DFT results

When monoclinic CsF$_6$PuRb$_2$ [P2$_1$/c, #14] is calculated with r2SCAN+U, the formation energy is -3.41 eV atom⁻¹.
We ran r2SCAN+rVV10 on tetragonal K$_2$MnRbS$_4$ [I$\bar{4}$2m, #121] and found that its electron band mass is 3.20 m_0.